{"formula": "amorphous InGaZnO4 of low density (5.24 g/cm³)", "case": "O atom (bonded to 2 In and 1 Ga; 3.23 Å from the defect) at an O vacancy (charge 0; the missing O was bonded to 1 In and 2 Zn; nearest metals Zn at 1.6 Å, In at 1.8 Å, Zn at 2.1 Å, Zn at 3.8 Å and In at 4.0 Å)", "xc": "HSE06 on r²SCAN geometries", "remark": "such values missed their lab check; a learned potential made the glass", "nuclear quadrupole coupling constant C_Q of ¹⁷O [MHz]": 4.93}
{"formula": "monoclinic HfO2(-111) hydroxylated with 2.3 terminal OH, 2.3 bridging OH and 2.3 H2O per nm²", "case": "etch step *Hf + *OH + HF(g) → *Hf-F + H2O(g) (HF turning OH into H2O), 1.31 nm² surface cell", "xc": "r²SCAN+rVV10", "remark": "not checked against measurements", "activation energy from the adsorbed state [eV]": 0.09, "ΔE_TS (relative to the separated reactants) [eV]": -0.72, "E_TS − E_products(ads) [eV]": 0.80}
{"formula": "TiN(111) with 1 ML NH on the next N sites and adsorbed NH3", "case": "non-dissociative adsorption, θ = 1.08 nm⁻²", "xc": "vdW-DF2", "remark": "not checked against measurements; an idealized termination", "adsorbate binding energy E_b (more negative = stronger binding) [eV]": -0.20}
{"formula": "TaN(10-11) surface reaction CH3* → CH2* + H* (ε phase, N-terminated slab)", "xc": "harmonic transition-state theory on RPBE//rev-vdW-DF2", "lg(k_fwd/s⁻¹) at 200 °C": 5.5, "lg(k_fwd/s⁻¹) at 300 °C": 6.6, "lg(k_fwd/s⁻¹) at 400 °C": 7.4, "log10 of the reverse rate coefficient in s⁻¹ per surface site at 300 °C, for unit coverages of the reacting species": 3.1}
{"formula": "pentamolybdenum trisilicide", "sg": "I4/mcm", "case": "antisite–interstitial pair (Mo_Si + Si_i), most stable of the geometries considered", "xc": "RPBE + dilute-defect thermodynamics", "remark": "not checked against measurements", "effective defect formation energy E_f,eff from the local Arrhenius slope of concentration at 300 °C, stoichiometric compound [eV]": 5.21, "apparent defect formation energy at 300 °C, 0.2 at.% excess Mo [eV]": 4.83, "apparent defect formation energy at 300 °C, 0.2 at.% excess Si [eV]": 5.80}
{"formula": "gas-phase dissociation Si(OMe)3(StBu) → Si(OMe)2(StBu) + OCH3", "xc": "B2GP-PLYP-D3(BJ)//ωB97X-D3(BJ)", "remark": "not checked against measurements", "energy required to break the bond at T = 0 K [eV]": 5.16}
{"formula": "m-phase HfO2 (P21/c) with a tin content of 6.25% of all cations", "case": "epitaxially strained to the (111) plane of the polar phase at -2% biaxial strain, in its own lowest-energy orientation, single Hf30Sn2O64 SQS", "xc": "r²SCAN+rVV10", "remark": "the monoclinic phase is strongly distorted", "cell volume normalised by the number of cation sites [Å³]": 34.14, "mean in-plane stress (tensile positive) [GPa]": -4.3}
{"formula": "the reaction O2* → 2 O* on Ir(111) precovered with 3.1 acac per nm²", "case": "1.61 nm² cell, acac: acetylacetonate", "xc": "harmonic transition-state theory on r²SCAN+rVV10//rev-vdW-DF2", "remark": "the same calculation in rev-vdW-DF2 missed its lab check on clean surfaces' barriers; the layer rearranges into a lower form than its reference; the layer has a lower arrangement that the search missed; the barrier may be far too high, as the path may not begin at the reactant's lowest pose; counts from the reactant's rearranged layer; the top may be too high, as its layer is in a higher form than the reactant's; the search may have missed a lower arrangement of the layer", "log10 of the reverse rate coefficient in s⁻¹ per surface site at 300 °C, for unit coverages of the reacting species": -11.1}
{"formula": "gas-phase elimination of an atomic oxygen anion from BiOCl⁻ to leave BiCl", "xc": "ωB97M-V//ωB97X-D3(BJ)", "remark": "not checked against measurements", "dissociation energy at 0 K [eV]": 3.93}
{"formula": "WO2Cl2 adsorbed on α-cristobalite SiO2(101) with 4.9 single silanols per nm²", "case": "coverage 0.61 per nm², intact", "xc": "HSE06-D3//r²SCAN+rVV10", "remark": "the same calculation in r2SCAN+rVV10 missed its lab check", "adsorbate binding energy E_b (more negative = stronger binding) [eV]": -0.99}
{"formula": "a Si vacancy near the interface of HfO2 on Si(001)", "case": "0.3 Å into the Si from interface 1, the upper (001) face of Si against HfO2, at a site bonded to 2 O + 2 Si, Fermi level at the VBM of Si, against Si", "xc": "HISS", "remark": "one site in one model; not converged with the cell's size; not checked against measurements", "defect formation energy in charge state -3 [eV]": 7.66}
{"formula": "nickel monoaluminide", "sg": "Pm-3m", "case": "crystal surface cut parallel to the (2 2 -1) plane, unreconstructed, vicinal to (110), second most stable step-edge termination (PBEsol, mid-range chemical potentials), lowest-coordinated atom 7-fold Ni, deficit of 0.5 Al atoms per period relative to bulk plus terraces", "xc": "RPBE on rescaled PBEsol geometries", "remark": "not checked against measurements", "surface energy per unit area (chemical potentials midway between the pure elements' limits) [J/m^2]": 1.82}
{"formula": "bulk InF3", "sg": "R-3c", "case": "etch reaction InF3(s) + HBr(g) → InF2Br(g) + HF(g)", "xc": "HSE06-D3(BJ)//r²SCAN+rVV10", "remark": "only r2SCAN+rVV10 has a lab check's verdict", "overall reaction energy per removed atom [eV]": 2.35}
{"formula": "glassy In2O3", "case": "In atom (bonded to 5 O; to 6 O without the defect; 1.93 Å from the defect) at an O vacancy (charge +2; the missing O was bonded to 4 In; nearest metals In at 1.9 Å, In at 2.3 Å, In at 2.6 Å, In at 2.8 Å and In at 3.0 Å)", "xc": "LAK on r²SCAN geometries", "remark": "such values missed their lab check, which had only other elements; a learned potential made the glass", "C_Q(¹¹⁵In) [MHz]": 298}
{"formula": "pristine Ru(0001)", "case": "reaction Ru(C6H6)(chd) → C12H13Ru* + H* (by C-H scission; Ru(C6H6)(chd) = (benzene)(1,3-cyclohexadiene)ruthenium) at a full inhibitor layer of (dimethylamino)trimethylsilane (bound by SiMe3(NMe2) → SiC5H14N* + ½ H2; 1.9 per nm²), less one molecule per cell,, 1.57 nm² supercell", "xc": "rev-vdW-DF2//r²SCAN+rVV10", "remark": "not checked against measurements; a higher saddle may lie on the way", "saddle-point energy relative to the isolated reactants [eV]": -1.52, "activation barrier from the adsorbed state [eV]": 0.06, "shift of the transition-state energy by the inhibitor, inhibited less uninhibited surface, each at its best site [eV]": 1.10}
{"formula": "gas-phase addition pathway from MoO2Cl2 + BCl3 to MoO(BCl2O)Cl3", "xc": "ωB97X-D3(BJ)", "Hirshfeld charge of Mo in the first reactant [e]": 0.89, "separation between the B and Cl atoms of the second reactant's reacting bond [Å]": 1.74, "B-Cl Mayer BO (reacting bond, reactant 2)": 1.33, "net atomic charge of B in the second reactant from Hirshfeld analysis [e]": 0.16}